Calculated properties

Pd5In (P-62m)
functional: DFT (r2SCAN)
reflectance at 450 nm: 56 %
reflectance at 550 nm: 61 %
reflectance at 633 nm: 63 %
reflectance at 650 nm: 63 %

PrFeGe3 (I4mm)
functional: DFT (r2SCAN)
reflectance at 450 nm: 54 %
reflectance at 550 nm: 54 %
reflectance at 633 nm: 55 %
reflectance at 650 nm: 55 %

tetragonal Pt5MgAs (P4/mmm)
functional: DFT (r2SCAN)
reflectance at 450 nm: 65 %
reflectance at 550 nm: 67 %
reflectance at 633 nm: 66 %
reflectance at 650 nm: 65 %

triclinic KH2C10O8S4 (P-1)
functional: DFT (r2SCAN)
reflectance at 450 nm: 14 %
reflectance at 550 nm: 16 %
reflectance at 633 nm: 13 %
reflectance at 650 nm: 12 %

Pd5Au2Te (I4/mmm)
functional: DFT (r2SCAN)
reflectance at 450 nm: 56 %
reflectance at 550 nm: 62 %
reflectance at 633 nm: 63 %
reflectance at 650 nm: 63 %

Y2Rh3IrSi4 (P-4m2)
functional: DFT (r2SCAN)
reflectance at 450 nm: 44 %
reflectance at 550 nm: 48 %
reflectance at 633 nm: 48 %
reflectance at 650 nm: 49 %

rhombohedral ScLaS2 (R3m)
functional: DFT (r2SCAN)
reflectance at 450 nm: 16 %
reflectance at 550 nm: 29 %
reflectance at 633 nm: 52 %
reflectance at 650 nm: 56 %

tetragonal Al2Pd9Sr (I41/amd)
functional: DFT (r2SCAN)
reflectance at 450 nm: 52 %
reflectance at 550 nm: 55 %
reflectance at 633 nm: 55 %
reflectance at 650 nm: 54 %